Computed values

compound & symmetry & functional & remark & energy of mixing from Ba2Bi2O2Te3 and Ba2Sc2O2Te3 in the C2/m structure [meV/atom] \\
\hline
monoclinic BiScBa$_2$O$_2$Te$_3$ & Cm & vdW-DF2 & doubtful: it includes the strain energy of another functional's geometry & 6.070 \\